Relaxed structures from a DFT study of an ordered monolayer of the thiol C7H8S (R-SH → RS* + ½ H2, R = benzyl) on bare RuAl(110)

They can include metastable forms, forms that only their symmetry keeps from distorting, and reference structures, such as a clean host or a free molecule. Many lattices were held, and may come from another functional. Learned potentials proposed many of the starting structures, and made any amorphous part.

A slab (16 Al, 14 C, 14 H, 16 Ru and 2 S atoms), relaxed in rev-vdW-DF2 with the first 16 atoms held:
62
Lattice="-8.9303 4.2098 0 -2.9768 -4.2098 0 0 0 30" pbc="T T F"
Ru -5.954 -2.105 1
Ru -2.977 -2.105 1
Al -10.419 0 1
Al -7.442 0 1
Al -4.465 0 1
Al -1.488 0 1
Ru -8.93 2.105 1
Ru -5.954 2.105 1
Al -4.465 -2.105 3.105
Al -1.488 -2.105 3.105
Ru -8.93 0 3.105
Ru -5.954 0 3.105
Ru -2.977 0 3.105
Ru 0 0 3.105
Al -7.442 2.105 3.105
Al -4.465 2.105 3.105
Ru -5.949 -2.098 5.212
Ru -2.984 -2.098 5.209
Al -10.418 0.009 5.163
Al -4.465 0.008 5.165
Ru -8.925 2.113 5.209
Ru -5.957 2.112 5.209
Al -7.44 0.004 5.263
Al -1.491 0.003 5.264
Al -4.468 -2.099 7.303
Al -10.419 2.08 7.263
Al -7.439 2.116 7.294
Al -4.464 2.081 7.27
Ru -8.961 -0.02 7.427
Ru -5.914 -0.02 7.43
Ru -3.011 -0.027 7.437
Ru -8.895 4.192 7.425
S -7.443 0.101 9.193
S -1.489 0.083 9.2
H -10.018 1.958 9.82
H -4.255 1.953 9.918
C -1.472 -1.38 10.385
C -7.499 -1.313 10.428
H -7.796 3.669 10.443
H -2.524 -1.572 10.656
H -8.559 -1.374 10.723
C -8.221 3.555 11.448
H -2.713 1.22 11.547
C -6.592 -1.029 11.588
C -9.559 3.144 11.584
H -7.289 1.002 11.895
C -5.715 -2.019 12.049
C -6.617 0.212 12.246
H -9.391 -0.045 12.467
C -10.426 -0.379 12.577
C -1.169 -1.191 12.871
H -2.211 -1.497 12.982
C -4.888 -1.781 13.149
C -5.777 0.458 13.332
H -4.227 -2.577 13.502
C -4.911 -0.54 13.788
H -5.799 1.435 13.822
C -7.991 3.684 13.857
C -9.318 3.274 14.001
H -4.253 -0.345 14.639
H -10.357 -0.313 14.738
H -0.823 -1.049 14.997

A slab (16 Al, 14 C, 14 H, 16 Ru and 2 S atoms), relaxed in rev-vdW-DF2 with the first 16 atoms held:
62
Lattice="5.9535 0 0 0 8.4196 0 0 0 30" pbc="T T F"
Al 1.488 0 1
Al 4.465 0 1
Ru 0 2.105 1
Ru 2.977 2.105 1
Al 1.488 4.21 1
Al 4.465 4.21 1
Ru 0 6.315 1
Ru 2.977 6.315 1
Ru 0 0 3.105
Ru 2.977 0 3.105
Al 1.488 2.105 3.105
Al 4.465 2.105 3.105
Ru 0 4.21 3.105
Ru 2.977 4.21 3.105
Al 1.488 6.315 3.105
Al 4.465 6.315 3.105
Al 4.463 0.008 5.168
Ru 0.005 2.11 5.207
Ru 2.972 2.113 5.21
Al 1.486 4.218 5.168
Ru 2.982 6.32 5.207
Ru 5.949 6.323 5.211
Al 1.49 0.003 5.26
Al 4.467 4.213 5.26
Al 1.491 2.114 7.293
Al 4.466 2.07 7.262
Al 1.49 6.28 7.262
Al 4.467 6.325 7.293
Ru 0.025 4.179 7.435
Ru 2.952 4.193 7.423
Ru 3.001 8.388 7.435
Ru 5.929 8.403 7.423
S 1.491 0.079 9.213
S 4.467 4.289 9.214
H 3.928 1.98 9.81
H 0.951 6.19 9.81
H 1.746 3.717 10.245
H 4.724 7.928 10.253
C 4.319 2.831 10.401
C 1.345 7.04 10.401
H 5.337 2.585 10.74
H 2.364 6.793 10.737
C 2.101 3.651 11.28
C 5.083 7.862 11.286
C 3.41 3.208 11.532
C 0.439 7.417 11.535
H 3.256 0.216 12.129
H 0.271 4.423 12.117
C 1.271 4.037 12.329
C 4.256 8.248 12.338
C 3.854 3.136 12.861
C 0.887 7.345 12.862
H 4.863 2.773 13.071
H 1.895 6.98 13.069
C 1.719 3.957 13.651
C 4.708 8.167 13.659
C 3.01 3.497 13.914
C 0.046 7.707 13.917
H 4.055 0.055 14.48
H 1.062 4.262 14.47
H 3.368 3.424 14.944
H 0.408 7.632 14.946

A slab (16 Al, 14 C, 14 H, 16 Ru and 2 S atoms), relaxed in rev-vdW-DF2 with the first 16 atoms held:
62
Lattice="2.9768 8.4196 0 -5.9535 0 0 0 0 30" pbc="T T F"
Al -4.465 0 1
Al -1.488 0 1
Ru -2.977 2.105 1
Ru 0 2.105 1
Al -1.488 4.21 1
Al 1.488 4.21 1
Ru -2.977 6.315 1
Ru 0 6.315 1
Ru -2.977 0 3.105
Ru 0 0 3.105
Al -4.465 2.105 3.105
Al -1.488 2.105 3.105
Ru -2.977 4.21 3.105
Ru 0 4.21 3.105
Al -1.488 6.315 3.105
Al 1.488 6.315 3.105
Ru -2.967 2.104 5.206
Ru -0.008 2.099 5.207
Al -1.488 4.2 5.179
Ru -2.974 6.31 5.213
Ru -0.003 6.309 5.213
Al 1.485 8.419 5.17
Al -4.465 4.208 5.253
Al -1.484 8.415 5.255
Al -4.462 2.117 7.207
Al -1.486 6.282 7.292
Al 1.484 6.367 7.27
Ru -2.949 0.046 7.436
Ru -0.016 0.029 7.417
Al -1.482 2.128 7.366
Ru -2.955 4.226 7.43
Ru -0.013 4.224 7.436
S 1.494 4.353 9.188
S -1.491 8.108 9.185
H -4.734 1.982 10.027
H 2.122 6.596 10.018
H 0.398 6.192 10.341
C 1.433 5.82 10.387
C -4.711 1.001 10.526
H -2.369 2.392 10.677
H 0.238 0.76 10.903
C -2.504 1.698 11.514
C -3.67 0.919 11.587
H -2.113 5.998 11.637
C 1.802 5.302 11.734
H -0.144 4.443 12.087
C -2.859 5.475 12.246
C -1.535 1.605 12.514
H -0.639 2.227 12.46
C 0.86 4.593 12.495
C -3.842 0.055 12.681
H -1.787 7.892 12.761
C -2.531 4.996 13.516
C -1.703 0.724 13.585
C 0.114 8.368 13.668
C 1.195 4.09 13.751
H -1.529 5.164 13.918
H 0.454 3.533 14.332
C -3.478 4.301 14.27
H -0.933 0.648 14.358
H -0.03 7.684 14.508
H -3.217 3.915 15.258

A slab (16 Al, 14 C, 14 H, 16 Ru and 2 S atoms), relaxed in rev-vdW-DF2 with the first 16 atoms held:
62
Lattice="5.9535 0 0 0 8.4196 0 0 0 30" pbc="T T F"
Al 1.488 0 1
Al 4.465 0 1
Ru 0 2.105 1
Ru 2.977 2.105 1
Al 1.488 4.21 1
Al 4.465 4.21 1
Ru 0 6.315 1
Ru 2.977 6.315 1
Ru 0 0 3.105
Ru 2.977 0 3.105
Al 1.488 2.105 3.105
Al 4.465 2.105 3.105
Ru 0 4.21 3.105
Ru 2.977 4.21 3.105
Al 1.488 6.315 3.105
Al 4.465 6.315 3.105
Al 1.505 0.001 5.25
Al 4.445 0.003 5.245
Ru 2.981 2.129 5.208
Ru 5.951 2.115 5.222
Al 1.478 4.21 5.198
Al 4.485 4.219 5.202
Ru 0.005 6.332 5.226
Ru 2.968 6.28 5.203
Al 4.442 2.05 7.238
Al 1.479 2.06 7.201
Al 1.494 6.353 7.241
Al 4.44 6.396 7.226
Ru 5.919 0.022 7.49
Ru 2.913 8.39 7.453
Ru 3.042 4.198 7.588
Ru 0.037 4.257 7.601
C 0.898 0.984 9.322
S 1.573 4.039 9.285
S 4.514 4.53 9.35
C 2.298 0.58 9.45
H 0.715 2.042 9.507
C 5.779 0.114 9.687
C 2.576 7.618 9.694
H 2.972 1.343 9.835
H 4.824 0.513 10.02
H 3.561 7.319 10.05
C 1.482 6.776 10.123
C 0.169 7.229 10.101
H 4.408 2.237 10.287
H 5.348 6.576 10.504
C 1.712 5.442 10.624
C 4.694 3.197 10.722
H 5.78 3.193 10.908
H 2.715 5.284 11.028
H 0.956 5.109 11.347
H 2.467 1.941 11.72
C 3.936 3.514 11.968
C 2.789 2.787 12.332
H 5.239 5.148 12.548
C 4.339 4.577 12.796
C 2.048 3.137 13.461
H 1.154 2.564 13.72
C 3.595 4.932 13.921
C 2.438 4.221 14.251
H 3.919 5.77 14.542
H 1.851 4.501 15.128

A slab (20 Al, 14 C, 14 H, 20 Ru and 2 S atoms), relaxed in rev-vdW-DF2 with the first 20 atoms held:
70
Lattice="-8.9303 8.4196 0 -2.9768 -4.2098 0 0 0 30" pbc="T T F"
Ru -2.977 -2.105 1
Al -4.465 0 1
Al -1.488 0 1
Ru -8.93 2.105 1
Ru -5.954 2.105 1
Ru -2.977 2.105 1
Al -10.419 4.21 1
Al -7.442 4.21 1
Al -4.465 4.21 1
Ru -8.93 6.315 1
Al -4.465 -2.105 3.105
Al -1.488 -2.105 3.105
Ru -5.954 0 3.105
Ru -2.977 0 3.105
Ru 0 0 3.105
Al -7.442 2.105 3.105
Al -4.465 2.105 3.105
Ru -8.93 4.21 3.105
Ru -5.954 4.21 3.105
Al -7.442 6.315 3.105
Ru -2.985 -2.087 5.211
Al -7.418 0.009 5.238
Al -4.502 -0.004 5.249
Al -1.452 -0.002 5.229
Ru -8.928 2.112 5.186
Ru -5.945 2.115 5.211
Ru -2.979 2.089 5.216
Al -10.459 4.208 5.241
Al -7.438 4.213 5.202
Ru -8.936 6.299 5.207
Al -4.499 -2.207 7.285
Al -1.5 -2.05 7.266
Al -4.451 2.148 7.269
Al -7.409 2.21 7.259
Ru -8.961 4.182 7.318
Al -7.442 6.262 7.271
Ru -3.068 -0.019 7.366
Ru -5.878 4.256 7.358
Ru -11.869 4.195 7.522
Ru -5.963 0.077 7.69
S -4.267 -0.284 9.315
S -7.728 0.434 9.339
C -10.57 4.785 9.386
C -9.293 4.09 9.517
H -10.533 5.876 9.516
H -8.381 4.7 9.557
C -11.776 4.136 9.846
H -0.754 0.537 10.045
H -7.071 2.769 10.015
C -9.225 2.813 10.139
C -7.918 2.13 10.314
H -3.273 1.688 10.377
H -5.063 1.685 10.524
C -4.153 1.077 10.629
C -8.652 7.131 10.568
C -7.428 6.479 10.691
H -9.52 6.737 11.105
H -7.783 1.772 11.348
H -7.363 5.553 11.27
C -4.04 0.403 11.954
H -6.159 -0.003 12.103
H -1.894 0.631 12.084
C -5.181 -0.127 12.58
C -2.788 0.207 12.554
C -5.073 -0.827 13.78
C -2.678 -0.498 13.754
H -1.696 -0.637 14.212
H -5.967 -1.239 14.252
C -3.819 -1.018 14.369
H -3.734 -1.571 15.306

A slab (20 Al, 14 C, 14 H, 20 Ru and 2 S atoms), relaxed in rev-vdW-DF2 with the first 20 atoms held:
70
Lattice="-8.9303 8.4196 0 -2.9768 -4.2098 0 0 0 30" pbc="T T F"
Ru -2.977 -2.105 1
Al -4.465 0 1
Al -1.488 0 1
Ru -8.93 2.105 1
Ru -5.954 2.105 1
Ru -2.977 2.105 1
Al -10.419 4.21 1
Al -7.442 4.21 1
Al -4.465 4.21 1
Ru -8.93 6.315 1
Al -4.465 -2.105 3.105
Al -1.488 -2.105 3.105
Ru -5.954 0 3.105
Ru -2.977 0 3.105
Ru 0 0 3.105
Al -7.442 2.105 3.105
Al -4.465 2.105 3.105
Ru -8.93 4.21 3.105
Ru -5.954 4.21 3.105
Al -7.442 6.315 3.105
Ru -2.986 -2.098 5.208
Al -7.413 0.007 5.234
Al -1.471 -0.008 5.228
Ru -8.929 2.099 5.19
Ru -5.946 2.116 5.207
Ru -2.978 2.089 5.211
Al -10.425 4.213 5.242
Al -7.459 4.211 5.216
Ru -8.93 6.314 5.198
Al -4.492 -0.009 5.254
Al -4.51 -2.199 7.294
Al -1.483 -2.055 7.269
Al -4.447 2.136 7.254
Al -7.411 2.221 7.251
Al -7.436 6.248 7.283
Ru -3.066 -0.029 7.392
Ru -11.872 4.207 7.403
Ru -8.976 4.203 7.375
Ru -5.861 4.252 7.353
Ru -5.96 0.073 7.689
S -7.709 0.392 9.33
H -9.021 4.41 9.312
H -2.56 -3.403 9.382
S -4.284 -0.183 9.352
C -9.796 3.614 9.587
C -11.174 3.986 9.68
H -7.255 2.816 9.815
H -3.835 2.132 10.002
C -7.912 2.059 10.278
C -9.335 2.485 10.315
C -9.098 7.413 10.42
H -1.217 -0.711 10.468
C -4.274 1.28 10.542
H -5.333 1.483 10.752
H -4.638 -2.41 11.067
C -7.283 5.951 11.07
C -8.635 6.295 11.119
H -7.544 1.801 11.284
H -6.923 5.081 11.629
H -9.331 5.698 11.713
C -3.514 0.948 11.781
C -2.153 1.268 11.889
H -5.202 0.028 12.773
C -4.142 0.291 12.851
C -1.434 0.933 13.038
H -3.352 -3.017 13.107
C -3.427 -0.036 14.002
C -2.068 0.28 14.096
H -3.931 -0.545 14.827
H -1.507 0.022 14.997

A slab (20 Al, 14 C, 14 H, 20 Ru and 2 S atoms), relaxed in rev-vdW-DF2 with the first 20 atoms held:
70
Lattice="-8.9303 8.4196 0 -2.9768 -4.2098 0 0 0 30" pbc="T T F"
Ru -2.977 -2.105 1
Al -4.465 0 1
Al -1.488 0 1
Ru -8.93 2.105 1
Ru -5.954 2.105 1
Ru -2.977 2.105 1
Al -10.419 4.21 1
Al -7.442 4.21 1
Al -4.465 4.21 1
Ru -8.93 6.315 1
Al -4.465 -2.105 3.105
Al -1.488 -2.105 3.105
Ru -5.954 0 3.105
Ru -2.977 0 3.105
Ru 0 0 3.105
Al -7.442 2.105 3.105
Al -4.465 2.105 3.105
Ru -8.93 4.21 3.105
Ru -5.954 4.21 3.105
Al -7.442 6.315 3.105
Ru -2.984 -2.097 5.206
Al -7.414 0.006 5.236
Al -1.468 -0.007 5.227
Ru -8.93 2.099 5.189
Ru -5.946 2.116 5.209
Ru -2.98 2.088 5.211
Al -10.424 4.214 5.242
Al -7.458 4.21 5.215
Ru -8.928 6.315 5.198
Al -4.496 -0.01 5.251
Al -7.415 2.219 7.248
Al -4.511 -2.203 7.287
Al -1.479 -2.049 7.267
Al -4.449 2.135 7.26
Al -7.434 6.254 7.285
Ru -3.071 -0.031 7.384
Ru -11.869 4.212 7.406
Ru -8.974 4.208 7.374
Ru -5.864 4.251 7.356
Ru -5.965 0.07 7.692
S -4.278 -0.226 9.341
S -7.715 0.389 9.339
H -9.007 4.429 9.309
H -2.532 -3.346 9.397
C -9.791 3.643 9.591
C -11.16 4.044 9.704
H -7.265 2.818 9.792
H -3.301 1.809 10.282
C -7.919 2.065 10.27
C -9.34 2.506 10.313
H -5.089 1.811 10.409
H -1.2 -0.606 10.529
C -9.087 7.497 10.466
C -4.18 1.213 10.567
C -7.294 5.99 11.078
C -8.638 6.365 11.152
H -7.541 1.826 11.277
H -6.947 5.108 11.628
H -9.336 5.781 11.757
C -4.074 0.655 11.946
H -6.156 0.073 12.047
H -1.966 1.084 12.14
C -5.196 0.09 12.575
C -2.841 0.628 12.612
C -5.09 -0.478 13.843
C -2.731 0.05 13.879
H -5.969 -0.92 14.317
H -1.763 0.043 14.388
C -3.854 -0.502 14.498
H -3.769 -0.953 15.489

A slab (20 Al, 14 C, 14 H, 20 Ru and 2 S atoms), relaxed in rev-vdW-DF2 with the first 20 atoms held:
70
Lattice="2.9768 8.4196 0 -5.9535 4.2098 0 0 0 30" pbc="T T F"
Ru -2.977 2.105 1
Ru 0 2.105 1
Al -4.465 4.21 1
Al -1.488 4.21 1
Al 1.488 4.21 1
Ru -2.977 6.315 1
Ru 0 6.315 1
Al -1.488 8.42 1
Al 1.488 8.42 1
Ru -2.977 10.524 1
Ru 0 0 3.105
Al -1.488 2.105 3.105
Ru -2.977 4.21 3.105
Ru 0 4.21 3.105
Al -4.465 6.315 3.105
Al -1.488 6.315 3.105
Al 1.488 6.315 3.105
Ru -2.977 8.42 3.105
Ru 0 8.42 3.105
Al -1.488 10.524 3.105
Ru -2.976 2.109 5.2
Ru 0.008 2.109 5.212
Al -4.488 4.199 5.234
Al -1.475 4.213 5.222
Al 1.482 4.214 5.237
Ru -2.978 6.316 5.185
Ru -0.004 6.309 5.205
Al -1.469 8.434 5.215
Ru -2.979 10.532 5.223
Al 1.481 8.421 5.264
Al -1.461 2.084 7.201
Al -4.444 6.253 7.234
Al 1.464 6.358 7.239
Ru -2.888 4.194 7.338
Al -1.497 6.43 7.252
Al -1.47 10.507 7.309
Ru -3.057 8.438 7.37
Ru -5.92 4.219 7.521
Ru 0.017 8.424 7.483
Ru -0.02 4.234 7.628
S -1.723 4.74 9.246
S -4.324 8.139 9.246
C -0.972 1.05 9.357
H -0.841 2.132 9.462
C 0.641 8.955 9.535
C -5.766 4.472 9.656
C 0.477 7.562 9.794
C -3.013 11.495 9.835
H -0.11 9.642 9.936
H -4.826 4.928 9.972
C 1.639 6.751 10.039
H -0.491 7.19 10.142
H -2.162 10.859 10.104
C 1.535 5.408 10.577
H -2.993 3.442 10.844
C -1.987 3.882 10.935
H -1.251 3.077 11.068
H 0.58 5.204 11.075
H -3.416 6.205 11.239
H -3.565 9.343 11.213
C -1.894 4.885 12.041
C -2.709 6.029 12.056
H -0.336 3.812 13.085
C -0.973 4.702 13.083
C -2.603 6.96 13.088
H -3.246 7.844 13.089
C -0.866 5.636 14.116
C -1.681 6.768 14.121
H -0.145 5.475 14.92
H -1.599 7.5 14.928
